Computed values

Fe4CoAl2 (R-3m) by MACE-MPA-0 (machine-learned potential) => elastic constant C44 76.45 GPa, Poisson's ratio (Hill average) 0.263, longitudinal speed of sound in a polycrystal 6.290 km/s, transverse speed of sound in a polycrystal 3.567 km/s, elastic Debye temperature 516.9 K